Ta10Nb3 (P-1, triclinic), neutral V_Ta (next to 8 Ta), 26-atom supercell, Ta-rich conditions | PBEsol | E_f 3.13 eV
Sr10Si10O (C2/m, monoclinic), neutral V_Si (6-fold site), pure-element reservoirs, 42-atom supercell | r2SCAN | E_f 1.67 eV
Hf2Zr2S5Te3 (P1, triclinic), neutral Te_S (site 4 of 5), pure-element reservoirs, 24-atom supercell | PET-MAD-S 1.6 (machine-learned potential) (remark: doubtful: it includes the strain energy of another functional's geometry) | E_f 1.43 eV
Ba2ScP2 (C2/c), neutral Ba vacancy, 30-atom cell, from the pure elements | BLYP (remark: doubtful: it includes the strain energy of another functional's geometry) | E_f 0.70 eV
RhPt6Au (P4/mmm), neutral Pt vacancy (next to 8 Pt and 4 Rh), 32-atom cell, from the pure elements | PBEsol | E_f 1.15 eV
V2Fe3Ge (P6_3/mmc, hexagonal), neutral v_Fe, pure-element reservoirs, 36-atom supercell | PET-OMat-S (machine-learned potential) | E_f 1.33 eV
Co2PtCu4Al3 (P3m1, trigonal), neutral Cu_Co (11-fold site), pure-element reservoirs, 30-atom supercell | MACE-MPA-0 (machine-learned potential) | E_f -0.33 eV
Cd2HgS3 (P6_3mc, hexagonal), neutral S_Hg, pure-element reservoirs, 36-atom supercell | PET-OMat-S (machine-learned potential) | E_f 1.86 eV